Simulation summary

We ran r²SCAN on K2HgO2 (potassium mercury oxide) (I4/mmm, tetragonal) and found that its V_zz at the Hg nucleus is -80.2 ×10²¹ V/m² and its asymmetry parameter of the electric field gradient at Hg is 0.00.
We ran r²SCAN on BaSr8Au4 (C2/m) and found that its V_zz at the Ba nucleus is 1.11 ×10²¹ V/m², its asymmetry parameter of the electric field gradient at Ba is 0.27, its Ba quadrupolar coupling constant C_Q (absolute value) is 6.33 MHz and its highest NQR transition frequency for Ba is 3.21 MHz.
When the Co-Ni-Pt compound CoNiPt (P2_1/m, monoclinic) is calculated with r²SCAN, the V_zz at the Co nucleus is 1.03 ×10²¹ V/m², the asymmetry parameter of the electric field gradient at Co is 0.83, the highest NQR transition frequency for Co is 2.07 MHz and the asymmetry parameter of the electric field gradient at Ni is 0.21.
We ran r²SCAN+rVV10 on GaIrSe3 (gallium iridium selenide) (P2_1/m, monoclinic) and found that its V_zz at the Ir nucleus is 12.2 ×10²¹ V/m², its asymmetry parameter of the electric field gradient at Ir is 0.87, its Ir quadrupolar coupling constant C_Q (absolute value) is 240 MHz and its highest NQR transition frequency for Ir is 134 MHz.
When GaIrS3 (gallium iridium sulfide) (P2_1/m, monoclinic) is calculated with r²SCAN+rVV10, the V_zz at the Ir nucleus is 11.1 ×10²¹ V/m², the asymmetry parameter of the electric field gradient at Ir is 0.95, the Ir quadrupolar coupling constant C_Q (absolute value) is 218 MHz and the highest NQR transition frequency for Ir is 125 MHz.
When Zr2IrAu (Amm2) is calculated with r²SCAN, the V_zz at the Ir nucleus is 21.7 ×10²¹ V/m², the asymmetry parameter of the electric field gradient at Ir is 0.54, the Ir quadrupolar coupling constant C_Q (absolute value) is 428 MHz, the highest NQR transition frequency for Ir is 224 MHz, the V_zz at the Au nucleus is 33.5 ×10²¹ V/m² and the asymmetry parameter of the electric field gradient at Au is 0.15.
When YAuSi (yttrium gold silicide) (P-6m2, hexagonal) is calculated with r²SCAN, the V_zz at the Si nucleus is -0.29 ×10²¹ V/m².
When La4Ni (I4/m) is calculated with r²SCAN, the V_zz at the La nucleus is 5.72 ×10²¹ V/m², the asymmetry parameter of the electric field gradient at La is 0.38, the La quadrupolar coupling constant C_Q (absolute value) is 28.5 MHz, the highest NQR transition frequency for La is 6.02 MHz, the V_zz at the Ni nucleus is 1.17 ×10²¹ V/m² and the Ni quadrupolar coupling constant C_Q (absolute value) is 4.58 MHz.